TlSbBr6 (space group C2/c, monoclinic) by r²SCAN+rVV10 -> 4p orbital population per Br atom (occupied states) 5.3, Br 4p-band center vs. VBM (occupied states) -1.49 eV
Ta2Pd (space group Fmmm, orthorhombic) by DFT-r2SCAN -> ε2^inter(0.5 eV) 59, ε2^inter(0.75 eV) 42, ε2^inter(1 eV) 35, ε2^inter(1.25 eV) 34, ε2^inter(1.5 eV) 34, ε2^inter(2 eV) 27
α-molybdenum(II) chloride by r²SCAN+U+rVV10 -> conduction-band effective mass 30.00 m₀
C18H18ClNOS (space group P-1, triclinic) by r²SCAN+rVV10 -> DOS effective mass md* of the conduction band 6.1 m₀, CB effective density of states at 300 K 3.8e+20 cm^-3, energy distance from the lowest conduction band to the next 0.12 eV, mh* 18 m₀, mdh* 10 m₀, effective density of states in the valence band at 300 K 8.5e+20 cm^-3
PbNiIO6 (space group P312, trigonal) by DFT-r2SCAN -> DOS effective mass md* of the conduction band 3.1 m₀, CB effective density of states at 300 K 1.3e+20 cm^-3, splitting between the lowest CB and the next like-spin CB 2.08 eV, separation between the spin-up and spin-down conduction band minima 0.88 eV, mh* 1.7 m₀, mdh* 1.7 m₀
LiZnGe (space group P-6m2, hexagonal) by DFT-r2SCAN -> D(EF) 0.16 per eV per atom
terlinguaite (Hg2OCl) by DFT-r2SCAN -> elastic constant C11 75.8 GPa, elastic constant C12 37.2 GPa, elastic constant C13 39.3 GPa, elastic constant C22 96.7 GPa, elastic constant C23 47.3 GPa, elastic constant C33 80.4 GPa
RbBa2ReN4 (space group P2_1, monoclinic) by DFT-r2SCAN -> formation energy -0.88 eV/atom
HfMoO4 (space group I4_1/amd, tetragonal) by r²SCAN+U -> 5d orbital population per Hf atom (occupied states) 1.6, Hf 5d-band center vs. VBM (occupied states) -4.44 eV, 4d orbital population per Mo atom (occupied states) 3.7, Mo 4d-band center vs. VBM (occupied states) -3.25 eV, 2p orbital population per O atom (occupied states) 4.9, O 2p-band center vs. VBM (occupied states) -3.42 eV
CaAu2P4 (space group Fddd, orthorhombic) by DFT-r2SCAN -> nearest-neighbour spacing d(P–P) 2.22 angstrom, distance between the nearest gold and phosphorus atoms 2.34 angstrom, distance between the nearest calcium and phosphorus atoms 3.09 angstrom
GeTe (space group R-3m) by r²SCAN+rVV10 -> ε′(633 nm) 21, imaginary relative permittivity (2nk) at 633 nm 16
KMnCr2O8 (space group P-1, triclinic) by r²SCAN+U -> net magnetic moment μ 0.00 μ_B/atom
NpSn2F8 (space group C2/m, monoclinic) by r²SCAN+rVV10 shifted to the HSE06 gap -> threshold energy for direct absorption of 1 per micrometer 3.49 eV, calculated onset energy in excess of the band gap Eg 0.18 eV, threshold energy for direct absorption of 10 per micrometer 4.40 eV, direct absorption coefficient at 589 nm 0.00 per μm, η_max of an ideal 0.5 μm thick solar cell (direct transitions only) 1.3 %
SrThN2 (space group R-3m, rhombohedral) by r²SCAN shifted to the HSE06 gap -> calculated onset energy in excess of the band gap Eg 0.11 eV, threshold energy for direct absorption of 10 per micrometer 2.48 eV, direct absorption coefficient at 589 nm 3.5 per μm, η_max of an ideal 0.5 μm thick solar cell (direct transitions only) 21.3 %
Ca3LaCr2Ti2O12 (space group P1, triclinic) by r²SCAN+U -> B/G 1.78, vl 8.29 km s⁻¹, speed of sound (transverse waves) 4.70 km s⁻¹, average elastic wave velocity vm 5.22 km s⁻¹, Debye temperature TD 695 K, minimum lattice thermal conductivity 2.0 W/m-K
CsCr3S3 (space group P63/m) by DFT-r2SCAN -> DOS effective mass md* of the conduction band 3.9 m₀, CB effective density of states at 300 K 2e+20 cm^-3, splitting between the lowest CB and the next like-spin CB 0.01 eV, mh* 9.2 m₀, mdh* 12 m₀, effective density of states in the valence band at 300 K 1.1e+21 cm^-3